Calculated properties

We ran PW91 on W₃MoSi₈(0 1 0) surface [Cmmm] (11.8 Å film) and found that its DOS near EF (about ±0.2 eV) is 0.483 states/eV per atom.

When the (1 0 1) facet of tetrataenite (NiFe) (6.1 Å film) is calculated with DFT-PBEsol, the DOS near EF (about ±0.2 eV) is 0.916 states/eV per atom, the spin polarization near the Fermi level is -63.44 % and the highest spin moment of any atom is 2.740 Bohr magnetons.

When a (0001)-cut slab of TaGe₂ (about 9 Å thick) is calculated with DFT-PBE, the DOS near EF (about ±0.2 eV) is 0.678 states/eV per atom.

Experiment gives MnSi (P213) an ordered moment of 0.4 μB (B20, for Mn, approximate, low-temperature helical phase). We ran DFT-PBE on B20 MnSi [P2₁3] and found that its DOS near EF (about ±0.2 eV) is 0.605 states/eV per atom, its spin polarization near the Fermi level is -54.59 % and its highest spin moment of any atom is 1.023 Bohr magnetons.

We ran DFT-PBE on VNbO₄(1 0 0) surface [P4̄2₁m] (4.7 Å film) and found that its DOS near EF (about ±0.2 eV) is 0.418 states/eV per atom, its spin polarization near the Fermi level is 99.84 % and its highest spin moment of any atom is 1.728 Bohr magnetons.

We ran DFT-r2SCAN on Zr₂Ni(1 0 1) surface [I4/mcm] (4.0 Å film) and found that its DOS near EF (about ±0.2 eV) is 1.122 states/eV per atom.

When TaNbC₂(112̄0) surface [P6̄m2] (6.1 Å film) is calculated with DFT-PBEsol, the DOS near EF (about ±0.2 eV) is 0.448 states/eV per atom.

We ran DFT-PBEsol on LaNi₂Ge₂ [I4/mmm] and found that its DOS near EF (about ±0.2 eV) is 0.783 states/eV per atom.

When the (101) surface of MoNi [P4/nmm] (10.9 Å film) is calculated with DFT-PBE, the DOS near EF (about ±0.2 eV) is 1.241 states/eV per atom.

When a 2D sheet of Janus PtSSe [P3m1] (5 layers) is calculated with DFT-PBE, the DOS near EF (about ±0.2 eV) is 0.168 states/eV per atom.

We ran DFT-PBE on rock-salt AlAs(0 0 1) surface [Fm3̄m] (10.5 Å film) and found that its DOS near EF (about ±0.2 eV) is 0.370 states/eV per atom.

When the (110) surface of half-Heusler MgNiBi [F-43m] (6.7 Å film) is calculated with DFT-PBE, the DOS near EF (about ±0.2 eV) is 0.710 states/eV per atom.

We ran DFT-PBEsol on a (001)-cut slab of NiCu₄ (about 11 Å thick ({311} on the underlying cubic axes), with Ag for the outermost Cu) and found that its DOS near EF (about ±0.2 eV) is 0.499 states/eV per atom.

When MoGe(0 0 1) surface [P2₁3] (4.9 Å film) is calculated with DFT-PBEsol, the DOS near EF (about ±0.2 eV) is 0.511 states/eV per atom.

We ran DFT-PBEsol on a (010) film of PbBi (about 13 Å thick (on the ordered crystal's own axes), with Sn for the outermost Pb) and found that its DOS near EF (about ±0.2 eV) is 0.523 states/eV per atom.

We ran DFT-PBE on a (10-10) film of PdAuSn2 (about 15 Å thick, with In for the outermost Sn) (remark: doubtful) and found that its DOS near EF (about ±0.2 eV) is 0.383 states/eV per atom.

When CoCu₂(0001) surface [P3̄m1] (12.7 Å film) is calculated with revPBE, the DOS near EF (about ±0.2 eV) is 0.851 states/eV per atom, the spin polarization near the Fermi level is -60.52 % and the highest spin moment of any atom is 1.631 Bohr magnetons.

When HfTaNbC₃(0 1 0) surface [Imm2] (4.5 Å film) is calculated with DFT-PBE, the DOS near EF (about ±0.2 eV) is 0.375 states/eV per atom.

We ran DFT-PBEsol on PtZnSn₂(101̄0) surface [P3̄m1] (11.4 Å film) and found that its DOS near EF (about ±0.2 eV) is 0.460 states/eV per atom.

We ran PBE+D4 on Li₂AgAl(1 1 0) surface [F4̄3m] (4.4 Å film) and found that its DOS near EF (about ±0.2 eV) is 0.326 states/eV per atom.

We ran DFT-PBEsol on hcp Ag(0001) surface (14.1 Å film) and found that its DOS near EF (about ±0.2 eV) is 0.293 states/eV per atom.

We ran DFT-PBEsol on TiMo₅(1 0 0) surface [P2/m] (5.5 Å film) and found that its DOS near EF (about ±0.2 eV) is 1.185 states/eV per atom.

When β-Pt₂Si(101̄0) surface (22.5 Å film) is calculated with DFT-r2SCAN, the DOS near EF (about ±0.2 eV) is 0.226 states/eV per atom.

We ran DFT (LDA) on Co₂Cu₂Al [Imm2] and found that its DOS near EF (about ±0.2 eV) is 0.690 states/eV per atom, its spin polarization near the Fermi level is -37.41 % and its highest spin moment of any atom is 1.420 Bohr magnetons.

We ran optB88-vdW on Hf₂ZrCN₂(101̄0) surface [P3̄m1] (5.6 Å film) and found that its DOS near EF (about ±0.2 eV) is 0.502 states/eV per atom.

When TaNb₂C₃(0 0 1) surface [I4/mmm] (6.7 Å film) is calculated with DFT-PBEsol, the DOS near EF (about ±0.2 eV) is 0.376 states/eV per atom.

We ran DFT-PBEsol on Ta(0 0 1) surface [Im3̄m] (16.6 Å film) and found that its DOS near EF (about ±0.2 eV) is 1.143 states/eV per atom.

When TiMoSi₄(1 1 0) surface [F222] (6.1 Å film) is calculated with DFT-PBE, the DOS near EF (about ±0.2 eV) is 0.619 states/eV per atom.

We ran DFT-PBE on TaNbAl6 [C2/m] and found that its DOS near EF (about ±0.2 eV) is 0.144 states/eV per atom.

We ran DFT-PBE on CoNi₃B₂ [Fmm2] and found that its DOS near EF (about ±0.2 eV) is 0.726 states/eV per atom, its spin polarization near the Fermi level is -15.76 % and its highest spin moment of any atom is 0.702 Bohr magnetons.

We ran DFT (LDA) on a sheet of MoTe2 [P21/m] (1 layer) (remark: doubtful) and found that its DOS near EF (about ±0.2 eV) is 0.254 states/eV per atom.

When MnP-type NiSi(0 0 1) surface [Pnma] (8.3 Å film) is calculated with AM05, the DOS near EF (about ±0.2 eV) is 0.430 states/eV per atom.